DFT results

* bond-breaking step that turns adsorbed CHC(C)NH into adsorbed CHC(C)N plus hydrogen adatom on Co/Si-terminated CoSi2(110): harmonic transition-state theory on r2SCAN+rVV10//rev-vdW-DF2 (remark: the same calculation in rev-vdW-DF2 missed its lab check on barriers) log10 of the forward rate constant in s⁻¹ (200 °C) 3.9, log10 of the forward rate constant in s⁻¹ (300 °C) 5.6, log10 of the forward rate constant in s⁻¹ (400 °C) 6.8, log10 of the backward rate constant in s⁻¹ (300 °C, per site at unit coverages) 4.6
* reaction NH* → H* + N* on Al/Cu-terminated θ-CuAl2(101): harmonic transition-state theory on RPBE//rev-vdW-DF2 log10 of the forward rate constant in s⁻¹ (200 °C) -0.6, log10 of the forward rate constant in s⁻¹ (300 °C) 1.8, log10 of the forward rate constant in s⁻¹ (400 °C) 3.5
* splitting of Al(CH3)2* into co-products Al(CH3)* and CH3* on the (0001) face of cobalt: harmonic transition-state theory on optB88-vdW//rev-vdW-DF2 (remark: the same calculation in rev-vdW-DF2 missed its lab check on barriers) log10 of the forward rate constant in s⁻¹ (200 °C) 11.7, log10 of the forward rate constant in s⁻¹ (300 °C) 11.8, log10 of the forward rate constant in s⁻¹ (400 °C) 11.9, log10 of the backward rate constant in s⁻¹ (300 °C, per site at unit coverages) 8.1
* transfer of the cyclic CCHCHCHCH ligand from adsorbed Mo(cyclo[CCHCHCHCH])(CO)2(NO) to the Mo(110) surface, giving Mo(CO)2(NO)* and cyclo[CCHCHCHCH]*: harmonic transition-state theory on rev-vdW-DF2 (remark: this method missed its lab check on barriers; a ligand is bound by another atom than usual; an adsorbate's ring lies on the surface, and has nearly left its metal; the barrier may be far too high, as the path may not begin at the reactant's lowest pose) log10 of the forward rate constant in s⁻¹ (200 °C) -1.4, log10 of the forward rate constant in s⁻¹ (300 °C) 1.2, log10 of the forward rate constant in s⁻¹ (400 °C) 2.9
* Rh(100): NHNH* → 2 NH*: harmonic transition-state theory on rev-vdW-DF2 (remark: this method missed its lab check on barriers) log10 of the forward rate constant in s⁻¹ (200 °C) 5.3, log10 of the forward rate constant in s⁻¹ (300 °C) 6.8, log10 of the forward rate constant in s⁻¹ (400 °C) 7.8, log10 of the backward rate constant in s⁻¹ (300 °C, per site at unit coverages) -3.6, log10 of the reaction probability per collision from the gas (300 °C) 0.0
* the reaction SiH4* + F* → SiH3* + HF* on Si-terminated Mo3Si(110) precovered with 17.7 F per nm², 1.35 nm² cell: harmonic transition-state theory on RPBE//rev-vdW-DF2 (remark: the surface itself rearranges; it may split as it lands; the layer rearranges into a higher form than its reference, and a lower one may exist; only an estimate, as no saddle converged) log10 of the forward rate constant in s⁻¹ (200 °C, per site at unit coverages) -16.4, log10 of the forward rate constant in s⁻¹ (300 °C, per site at unit coverages) -11.4, log10 of the forward rate constant in s⁻¹ (400 °C, per site at unit coverages) -7.9
* the reaction Hf(NH2)CpCl3* → HfCp(NH)Cl3* + H* on Hf/N-terminated HfN(100): harmonic transition-state theory on optB88-vdW//rev-vdW-DF2 (remark: the same calculation in rev-vdW-DF2 missed its lab check on barriers) log10 of the forward rate constant in s⁻¹ (200 °C) 2.4, log10 of the forward rate constant in s⁻¹ (300 °C) 4.1, log10 of the forward rate constant in s⁻¹ (400 °C) 5.4, log10 of the backward rate constant in s⁻¹ (300 °C, per site at unit coverages) -4.5
* surface reaction CH3CH2CHC(a) → CH3CHCHC(a) + H(a) on the Si termination of hexagonal MoSi2(10-11): harmonic transition-state theory on RPBE//rev-vdW-DF2 log10 of the forward rate constant in s⁻¹ (200 °C) -1.6, log10 of the forward rate constant in s⁻¹ (300 °C) 0.9, log10 of the forward rate constant in s⁻¹ (400 °C) 2.7, log10 of the backward rate constant in s⁻¹ (300 °C, per site at unit coverages) 3.7
* CHOH* → CH* + OH* on the Sc/Si-terminated ScSi(010) surface (lattice parameters c < a < b): harmonic transition-state theory on rev-vdW-DF2 (remark: this method missed its lab check on barriers) log10 of the forward rate constant in s⁻¹ (200 °C) 12.2, log10 of the forward rate constant in s⁻¹ (300 °C) 12.4, log10 of the forward rate constant in s⁻¹ (400 °C) 12.5, log10 of the backward rate constant in s⁻¹ (300 °C, per site at unit coverages) -7.0
* reaction Al(EtCp)Cl2* → AlCl2* + (EtCp)* on Al/Co-terminated CoAl(110): harmonic transition-state theory on RPBE//rev-vdW-DF2 (remark: an adsorbate's ring lies on the surface, and has nearly left its metal; the program warned about an electronic state) log10 of the forward rate constant in s⁻¹ (200 °C) 10.2, log10 of the forward rate constant in s⁻¹ (300 °C) 10.8, log10 of the forward rate constant in s⁻¹ (400 °C) 11.2
* the reaction Ir(MeCp)(cod)* → Ir(cyclo[C(CH2)CHCHCHCH])(cod)* + H* on Ir(211) precovered with 5.5 H per nm², 1.82 nm² cell, cod: 1,5-cyclooctadiene: harmonic transition-state theory on RPBE//rev-vdW-DF2 (remark: an adsorbate's ring lies on the surface, and has nearly left its metal; the barrier may be far too high, as the path may not begin at the reactant's lowest pose; may be too fast, as any rise to the separated fragments isn't counted; the reactant is unbound in this method, so this means little) log10 of the forward rate constant in s⁻¹ (200 °C) 1.7, log10 of the forward rate constant in s⁻¹ (300 °C) 3.5, log10 of the forward rate constant in s⁻¹ (400 °C) 4.8
* reaction Ru(Cp)* + H* → Ru* + CpH* on Al-terminated RuAl(100): harmonic transition-state theory on rev-vdW-DF2 (remark: this method missed its lab check on barriers; the saddle is only one stage's, and another may be higher; DFT didn't follow the whole path; the saddle is mainly another motion than the bond's breaking) log10 of the forward rate constant in s⁻¹ (200 °C, per site at unit coverages) -14.5, log10 of the forward rate constant in s⁻¹ (300 °C, per site at unit coverages) -10.0, log10 of the forward rate constant in s⁻¹ (400 °C, per site at unit coverages) -6.9, log10 of the backward rate constant in s⁻¹ (300 °C, per site at unit coverages) 4.4